BEEF-vdW predicts that triclinic BaLi2GeSSe3 in P1, no. 1 (remark: doubtful: it includes the strain energy of another functional's geometry) has a formation energy per atom of -1.23 eV/atom.

DFT (PBEsol) gives rhombohedral Ca2Co3Cd in R-3m, no. 166 a formation energy per atom of 0.12 eV/atom.

DFT (PBEsol) predicts that cubic LiMgPdPb in F-43m, no. 216 has a formation energy per atom of -0.45 eV/atom.

BEEF-vdW gives orthorhombic ordered SnZnTe0.75Se1.25 in Cmm2, no. 35 (ordered, space group Cmm2, 25% unlike pairs) (remark: doubtful: it includes the strain energy of another functional's geometry) a formation energy per atom of -0.36 eV/atom.

rSCAN gives NbPdAg in I4mm a formation energy per atom of 0.01 eV/atom.

DFT (PBEsol) gives monoclinic Y3Te2S2 in C2/m, no. 12 a formation energy per atom of -1.77 eV/atom.

r2SCAN+D3(BJ) gives ReW3S4Te4 in Pm a formation energy per atom of -0.38 eV/atom.

r2SCAN+SOC predicts that rhombohedral SnSi7C3Ge5 in R3m, no. 160 (remark: doubtful: it includes the strain energy of another functional's geometry) has a formation energy per atom of 0.33 eV/atom.

DFT (PBEsol) predicts that rhombohedral Mg4Hg3S6Se in R3m, no. 160 has a formation energy per atom of -0.85 eV/atom.

DFT (PBEsol) predicts that CaCuAuGeS4 in C2 has a formation energy per atom of -0.70 eV/atom.

hybrid DFT (HSE06) predicts that Nb3Fe2Ni in I4/mmm (remark: doubtful) has a formation energy per atom of 0.09 eV/atom.

DFT (PBEsol) predicts that rhombohedral ordered Sn3.5Si0.5Pb3 in R3m, no. 160 has a formation energy per atom of 0.21 eV/atom.

rev-vdW-DF2 predicts that orthorhombic Au3Cu3Sn2 in Pmmm, no. 47 (remark: doubtful: it includes the strain energy of another functional's geometry) has a formation energy per atom of -0.01 eV/atom.

PET-OMat-S (machine-learned potential) gives orthorhombic BaMgAgGa2 in F222, no. 22 a formation energy per atom of -0.30 eV/atom.

DFT-LDA predicts that monoclinic K2PdHg2Cl8 in C2/m, no. 12 (remark: doubtful: it includes the strain energy of another functional's geometry) has a formation energy per atom of -1.32 eV/atom.

DFT-LDA gives CuAu-ordered InGaSb2 in P-4m2 a formation energy per atom of -0.12 eV/atom.

DFT-LDA predicts that orthorhombic MoCr2Ge in Ama2, no. 40 (remark: doubtful: it includes the strain energy of another functional's geometry) has a formation energy per atom of -0.13 eV/atom.

hybrid DFT (HSE06) predicts that monoclinic MgPb2SnTe4 in P2/m, no. 10 (remark: doubtful: it includes the strain energy of another functional's geometry) has a formation energy per atom of -0.53 eV/atom.

DFT (PBEsol) gives LiBiO2 in P63/mmc a formation energy per atom of -1.37 eV/atom.

DFT (r2SCAN) predicts that Sr2AuSbO6 in C2/m has a formation energy per atom of -2.04 eV/atom.

DFT (PBEsol) predicts that Cs2UO2I4 in C2/m has a formation energy per atom of -1.93 eV/atom.

DFT (PBEsol) predicts that tetragonal ordered Hg0.2Mg0.8S in I-4, no. 82 has a formation energy per atom of -1.16 eV/atom.

optB88-vdW predicts that tetragonal ordered K0.5Li0.5Sn2Cl5 in I422, no. 97 has a formation energy per atom of -1.45 eV/atom.

AM05 gives Ni5Cu2Al7 in Cmmm (remark: doubtful: it includes the strain energy of another functional's geometry) a formation energy per atom of -0.56 eV/atom.